DFT results

Compound & Space group & System & Functional & Remark & γ_surf [J m-2] \\
\hline
FeRhAl2 & P4/mmm & (110) surface, 6.2 Å film & BEEF-vdW & doubtful: it includes the strain energy of another functional's geometry & 2.13 \\
Ca4PBr5 (010) & C2/m & 6.2 Å film & DFT (PBEsol) & - & 0.59 \\